First-principles data

Q: What does r2SCAN give for an O atom (bonded to 3 Ga; 3.94 Å from the defect) at an O vacancy (charge +2; the missing O was bonded to 3 In and 1 Ga; nearest metals In at 2.2 Å, Ga at 2.2 Å, In at 2.4 Å, In at 2.9 Å and Zn at 3.5 Å) in InGaZnO4 (amorphous) (remark: such values missed their lab check; a learned potential made the glass)?
A: The oxygen-17 quadrupolar coupling C_Q is 6.79 MHz and the η (EFG) is 0.25.